First-principles data

orthorhombic ZrHfSiO$_{6}$ (P222$_{1}$, orthorhombic), P2221 ordering, 0% unlike pairs by PBEsol → energy per atom referenced to the P2 atomic arrangement 0.015 meV/atom